Computed values

compound, case, theory, remark, E_vac − E_F [eV]
NaCl-type plutonium bismuthide(110), 8.9 Å thick film, BEEF-vdW, not the ground state, 4.10